[DFT (r2SCAN)] Cd9Ce2Y in Immm, no. 71: magnetic moment per atom = 0.19 μB/atom
[BEEF-vdW] (001)-oriented AlCo2Cu2 surface in I4/mmm, no. 139, 21.3 Å thick layer: magnetic moment per atom = 0.27 μB/atom
[PBEsol+SOC] CFe7InN in F-43m, no. 216: magnetic moment per atom = 1.51 μB/atom
[DFT (r2SCAN)] BaVNiAs2 in I-4m2, (100) surface, 7.9 Å film: magnetic moment per atom = 0.21 μB/atom
[v2-sregTM] (001)-oriented Br6K2Ru surface in C2/m, no. 12, 11.8 Å thick layer: magnetic moment per atom = 0.22 μB/atom
[DFT (r2SCAN)] Co3Fe2Ni2, (100)-oriented slab, thickness: approx. 8 Å, indexing: ordered cell, substitution: Mn for outermost Fe: magnetic moment per atom = 2.00 μB/atom
[PBEsol+SOC] LiCrBr4 in P2/m: magnetic moment per atom = 0.50 μB/atom
[DFT (PBEsol)] (11-20)-oriented OV surface in R-3m, no. 166, 7.9 Å thick layer: magnetic moment per atom = 0.26 μB/atom
[DFT (PBEsol)] Ca2Cu3, (10-10)-oriented slab, approximately 11 Å thick, with Eu on the outermost Ca sites: magnetic moment per atom = 0.98 μB/atom
[hybrid DFT (HSE06)] Al2Fe9In10 in C2, no. 5: magnetic moment per atom = 1.07 μB/atom
[DFT (PBEsol)] (001)-oriented Fe2Ir surface in C2/m, no. 12, 5.8 Å thick layer: magnetic moment per atom = 1.71 μB/atom
[DFT (r2SCAN)] (10-10)-oriented FePdTe2 surface in P-3m1, no. 164, 10.3 Å thick layer: magnetic moment per atom = 0.79 μB/atom
[HISS] RuIrCo3 in Imm2, (010) surface, 3.5 Å film: magnetic moment per atom = 1.82 μB/atom
[DFT (r2SCAN)] CoFe3Pt4 in P4/mmm, no. 123: magnetic moment per atom = 1.64 μB/atom
[optB88-vdW] Co2PtRh in I-4m2, no. 119: magnetic moment per atom = 1.08 μB/atom
[DFT (LDA)] MoO2, (111)-oriented slab, approximately 8 Å thick, with S on the outermost O sites: magnetic moment per atom = 0.18 μB/atom